{"formula": "β-Si3N4", "case": "Sb(N), charge +1, spin 1/2, on the N site with 3 Si at a mean 1.74 Å, about Cs symmetry, nucleus: Si with 3 N at 1.72 to 1.77 Å and 1 Sb at 2.41 Å, 2.41 Å from the atom with the most spin, mean of 2 alike", "xc": "DD-PBE0 on HSE06 geometries", "remark": "this charge is never the stable one", "Voronoi spin population of the atom [electrons]": 0.017}
{"formula": "monoclinic HfO2", "sg": "P2_1/c, monoclinic", "case": "Ti(Hf)–H(i) center, charge 0, spin 1/2, about C1 symmetry, nucleus: Hf with 7 O at 2.04 to 2.24 Å, 3.51 Å from the atom with the most spin", "xc": "hybrid DFT (HSE06)", "Voronoi spin population of the atom [electrons]": 0.001, "N_d↑ − N_d↓ in the atom's PAW sphere [electrons]": 0.001}
{"formula": "4H-SiC", "case": "V(Si), 4H polytype, charge -2, spin 1, on the quasi-cubic site of Si, about Cs symmetry, nucleus: Si with 4 C at 1.82 to 1.90 Å, 4.89 Å from the atom with the most spin, mean of 2 alike", "xc": "r²SCAN on HSE06 geometries", "remark": "not fully relaxed", "Voronoi spin population of the atom [electrons]": 0.005}
{"formula": "diamond cubic Si", "sg": "Fd-3m", "case": "Sc on Si's site, charge 0, spin 1/2, about Cs symmetry, nucleus: Si with 4 Si at 2.35 to 2.36 Å, 7.17 Å from the atom with the most spin, mean of 2 alike", "xc": "hybrid DFT (HSE06)", "remark": "sensitive to the k-mesh", "Voronoi spin population of the atom [electrons]": 0.009, "atomic p spin population ρ_p (PAW sphere) [electrons]": 0.003}
{"formula": "zinc-blende SiGe", "sg": "F-43m", "case": "interstitial H, an ordered alloy, charge 0, spin 1/2, about C3v symmetry, nucleus: Si with 4 Ge at 2.40 to 2.42 Å, 2.41 Å from the atom with the most spin, mean of 3 alike", "xc": "DD-PBE0 on HSE06 geometries", "remark": "this charge is never the stable one; probably depends on the cell's size; sensitive to the k-mesh", "Voronoi spin population of the atom [electrons]": 0.018}
{"formula": "C", "sg": "Fd-3m", "case": "Cl on C's site, charge 0, spin 3/2, about C2v symmetry, nucleus: C with 4 C at 1.52 to 1.55 Å, 4.58 Å from the atom with the most spin, mean of 2 alike", "xc": "r²SCAN on HSE06 geometries", "remark": "the ground state is unsure", "Voronoi spin population of the atom [electrons]": 0.026}
{"formula": "β-Ga2O3", "case": "Cu(Ga), charge -1, spin 1/2, on the Ga site with 6 O at a mean 2.00 Å, about C1 symmetry, nucleus: O with 2 Ga at 1.80 to 1.89 Å and 1 Cu at 2.05 Å, 2.05 Å from the atom with the most spin", "xc": "r²SCAN on HSE06 geometries", "Voronoi spin population of the atom [electrons]": 0.038}
{"formula": "ordered Hf0.5Zr0.5O2", "sg": "Pc, monoclinic", "case": "O(i)–O(i) center, polar orthorhombic phase, Hf and Zr in alternate (001) planes, charge -1, spin 1/2, about C1 symmetry, nucleus: Hf with 8 O at 2.03 to 2.31 Å, 4.31 Å from the atom with the most spin", "xc": "DD-PBE0 on HSE06 geometries", "remark": "this charge is never the stable one", "Voronoi spin population of the atom [electrons]": 0.017}